DFT results

At the r2SCAN level, a neutral tin-site vacancy (VSn) in full-Heusler SnFe₂Ti (32-atom simulation cell) shows a mean density of states in a window of roughly ±0.4 eV centred on E_F of 0.582 states/eV per atom, a spin polarization around the Fermi energy of -22.89 %, a total magnetization of the cell of 28.72 μB and a largest local magnetic moment (spin contribution) of 2.664 μB.
According to PBE, AuW₃ [#225] has a mean density of states in a window of roughly ±0.4 eV centred on E_F of 1.037 states/eV per atom.